With MS-PBEl, we obtain for the (10-10) surface of wurtzite CdO in P63mc (12.6 Å film) an electron affinity of 4.9 eV. With RS-DDH, we obtain for SrAl6HfO12 in C2 a calculated widest gap near the Fermi level of 6.630 eV and a calculated gap between filled and empty levels of 6.630 eV. Calculations on Cu substituting for Zn (site 2 of 3) in Ba2Zn4AlSn3 in C222 (1 in 12) with SOGGA yield a density of states within about 0.4 eV of the Fermi level of 0.322 states/eV per atom. With r2SCAN, we obtain for CoAg2Cu in P3m1 an energy of formation of 0.2 eV per atom.